DFT results

TiN(111), with a full layer of O in the places of the next N, and H on one O in three, surface Ti atom (bonded to 3 O, and to 2 F of the adsorbate; 1.0 Å above the adsorbate-free surface's top heavy atom) beside reacted XeF2 (split into Xe (with no bond to the surface) and 2 × F (on Ti)), coverage 1.08 per nm² by RPBE ΔSCF on r²SCAN+rVV10 geometries (remark: its lab check passed, but had no case like this; an idealized termination; other products may be lower) => ΔE_B(Ti 2p3/2) relative to the substrate line 1.60 eV
TiSi₂(001) (Strukturbericht C54, clean surface), surface Ti atom (bonded to H and 7 Si, and to C of the adsorbate; level with the adsorbate-free surface's top heavy atom) beside intact adsorbed SiMe3(NHSiMe3), surface coverage 0.64 nm⁻² by RPBE ΔSCF on r²SCAN+rVV10 geometries (remark: its lab check passed, but had no case like this; the thin slab distorts; the surface is metastable, as it has a lower form; a bond of the surface opens) => ΔE_B(Ti 2p3/2) relative to the substrate line 0.52 eV